Computed values

1. ferroelectric NbLiO3: LDA calculated maximum gap around the Fermi energy 3.448 eV, calculated ε(lowest unoccupied) − ε(highest occupied) 3.448 eV; vs observed: optical gap = 3.7 eV (298 K)
2. Mn5Fe (P1): HSE06 calculated VBM–CBM gap 0.00 eV